La2Ga6Al (P-3m1) / DFT-r2SCAN / unscreened Drude plasma frequency ħω_p: 4.43 eV / lowest principal unscreened plasma frequency: 3.42 eV / first (lowest) plasmon energy: 13.57 eV / localised surface plasmon Q factor (−ε1/ε2) for 633 nm light: 0.09 / αs (opaque sample): 34 % / daylight transmission at 10 nm thickness: 14 %
Ca₂Rh₅Ga₂Sn (P4/mbm, No. 127) / DFT-r2SCAN / 4d-projected electron count per Rh site in the occupied bands: 8.6 / occupied Rh 4d band centre relative to EF: -2.26 eV / 4s-projected electron count per Ga site in the occupied bands: 1.2 / occupied Ga 4s band centre relative to EF: -7.26 eV / 4p-projected electron count per Ga site in the occupied bands: 2.2 / occupied Ga 4p band centre relative to EF: -3.31 eV
LuCuSn (P6₃mc, No. 186) / DFT-r2SCAN / unscreened Drude plasma frequency ħω_p: 2.35 eV / lowest principal unscreened plasma frequency: 1.58 eV / first (lowest) plasmon energy: 14.11 eV / αs (opaque sample): 50 % / daylight transmission at 10 nm thickness: 14 % / width of the photon-energy range with hyperbolic dispersion: 0.08 eV
Ru4PdGa5 (P4/mmm) / DFT-r2SCAN / C11: 312 GPa / C12: 161 GPa / C13: 154 GPa / C33: 321 GPa / C44: 94.3 GPa / C66: 111 GPa
MgBeSn2P4 (I-4) / DFT-r2SCAN / E(VB) − E(VB−1): 0.00 eV
BaBiMgF7 (P21/c) / DFT-r2SCAN / mean Bader basin volume V_Bader of Ba: 24.2 Å3 / mean Bader basin volume V_Bader of Bi: 16.4 Å3 / mean Bader basin volume V_Bader of Mg: 4.5 Å3 / mean Bader basin volume V_Bader of F: 14.5 Å3
C₉H₆N₂S (P1̄, No. 2) / DFT-HSE06 / calculated VBM–CBM gap: 2.60 eV
ScNi₃Al₂ (P6/mmm, No. 191) / DFT-r2SCAN / interband imaginary permittivity ε″ at 3 eV: 10 / interband imaginary permittivity ε″ at 5 eV: 5.6
CrFe2Rh5 (Pbam) / DFT-r2SCAN / ρλ product along the least favorable axis: 10.3 ×10⁻¹⁶ Ω m² / degree of transport spin polarisation: -22 %
Nd3FeGaS7 (P63) / DFT-r2SCAN (remark: 4f levels left out; 4f moments left out) / band gap pressure coefficient: -12.8 meV/GPa / calculated volumetric deformation potential of the energy gap: 0.80 eV / calculated V(∂Eg^dir/∂V): 0.24 eV / slope of ln(magnetic moment) vs. ln(volume): 0.16 / B: 62.5 GPa
Rb₂NaPaTe₄ (P2/m, No. 10) / r2SCAN+rVV10 / electron effective mass along [010]: 3.1 m_0
FrLa2F7 (Cmmm) / DFT-r2SCAN / electron density-of-states effective mass: 0.59 m_0 / effective density of states at the conduction band edge at 300 K: 1.1e+19 per cm³ / energy separation between the two lowest conduction bands: 0.36 eV / hole effective mass mp*: 2.7 m_0 / density-of-states mass md* for holes: 9.8 m_0 / Nv at 300 K: 7.7e+20 per cm³
RbMnBrCl2 (R-3m) / DFT-HSE06 / calculated VBM–CBM gap: 5.11 eV
BaAg2Se2 (C2/c) / r2SCAN+rVV10 / ΔEf: -0.99 eV per atom
manganese(II) phosphide (Pnma, No. 62) / DFT-r2SCAN / ħω_p: 1.57 eV / square root of the mean-square Fermi velocity: 1.91 ×10⁵ m/s / ρ0λ product: 41.3 ×10⁻¹⁶ Ω m² / lowest plasma frequency ωp: 1.23 eV / Drude plasma energy (maximum over directions): 1.81 eV / ρ × λ (best axis): 35.0 ×10⁻¹⁶ Ω m²
β2-Na₂UF₆ / r2SCAN+U / ⟨q_Bader⟩(Na): 0.91 e / ⟨q_Bader⟩(U): 2.91 e / ⟨q_Bader⟩(F): -0.79 e